First-principles data

Calculations on the band of the O-H stretch of hydrogen-bonded OH bonded to Si (one mode per cell) at the reacting site after the step O-SiMe3* + InMe3 → O-InMe2* + SiMe4 (earlier: SiMe3(NMe2) binds at O-H and loses NMe2 as HNMe2) on (101) surface of α-cristobalite SiO₂ with 4.9 Q³ silanols/nm² (1.6 nm² cell) with r²SCAN+rVV10 (remark: the product may have lower forms) yield an average bond length for the stretching mode of 0.979 angstrom, a longitudinal Cartesian force constant between the bonded atoms of 42.5 eV/Å² and a length of the H···O hydrogen bond of 2.02 angstrom.
With rev-vdW-DF2, we obtain for the band of the antisymmetric N-H stretch of NH2 bonded to Hf (the lower in wavenumber of 2 such; one mode per cell) at the reacting site after the step N-HfCl2(NH2)* + NH3 → N-HfCl(NH2)2* + HCl (earlier: HfCl4 binds at N-H and loses Cl as HCl, then NH3 replaces the grafted group's Cl with NH2, releasing HCl) on β-Si3N4(0001) with 6.0 NH2 and 6.0 NH per nm² (1.5 nm² cell) (remark: the product may have lower forms) an average bond length for the stretching mode of 1.028 angstrom.